First-principles data

## Sc(OH)2(H2O)-NHSc(OH)2(H2O)(aq), reactant state, dash marks the bond to be attacked
ωB97M-V/SMD//B3LYP-D4 results
Sc–N(leaving group) Wiberg bond index: 0.46
intrinsic atomic orbital partial charge on the central scandium atom: 1.43 e
IAO partial charge of the leaving nitrogen atom: -1.04 e
highest occupied orbital eigenvalue εH: -10.562 eV
ε_LUMO (orbital may be diffuse): 0.489 eV

## second transition state for Sc–N bond cleavage in ScCl2(H2O)-NHSc(OH)2(H2O) (ScN cluster model) by HCl in aqueous solution, 3 further explicit waters, etchant at 1 mol/L, its parts already together, a path on which the metal first binds the new group; at this point: Sc-N breaks and H transfer
ωB97M-V/SMD//B3LYP-D4 results
Sc–N(leaving group) Wiberg bond index: 0.20
intrinsic atomic orbital partial charge on the central scandium atom: 1.06 e
IAO partial charge of the leaving nitrogen atom: -0.94 e